Compound, System, Method, Remark, Result
clean TiN(100), "reaction AlH3(NMe3) → AlH3* + NMe3* (AlH3(NMe3) = trihydrido(trimethylamine)aluminium), 1.16 nm² supercell", RPBE//r2SCAN+rVV10, r2SCAN+rVV10 missed its lab check on barriers; a lower path may exist; its electronic state is in doubt; the saddle may be that of another motion, activation barrier (from the adsorbed state) 0.46 eV; transition-state energy (relative to the separated reactants) -0.41 eV
"amorphous TiO2 with 4.1 OH per nm², carrying the product of O-H* + Ru(EtCp)(NC4H4) → O-Ru(EtCp)* + pyrrole", "reaction Ru(EtCp)* + H2 → RuH* + EtCpH, 1.46 nm² cell", rev-vdW-DF2//r2SCAN+rVV10, "not checked against measurements; from a constrained structure, not a true saddle; one patch of a glass that a learned potential made", activation barrier (from the adsorbed state) 1.60 eV; transition-state energy (relative to the separated reactants) 1.41 eV
"amorphous Al2O3 with 7.2 OH per nm², carrying the product of O-H* + CoCp(CO)2 → O-Co(CO)2* + CpH", "H2 adsorbed, 1.11 nm² cell", r2SCAN+rVV10, not checked against measurements; one patch of a glass that a learned potential made; the slab has a lower form, molecular adsorption energy (negative if bound) -0.11 eV
amorphous HfO2 with 6.7 OH per 100 Å² of surface, "reaction C4H11O3Si* + H* → C4H10 + H2O3Si* at a full inhibitor layer of butyltrihydroxysilane (bound by Si(nBu)(OH)3 + OH* → SiC4H11O3* + H2O; 4.2 per nm²), 1.19 nm² supercell", transition-state theory on r2SCAN+rVV10, this method missed its lab check on layers' densities and losses; a higher saddle may lie on the way; one patch of a glass that a learned potential made; other bonds change too; with estimated vibrations, log10 of the prefactor of the forward reaction in s⁻¹ (250 °C) 13.2; log10 of the rate constant of the forward reaction in s⁻¹ (250 °C) -14.8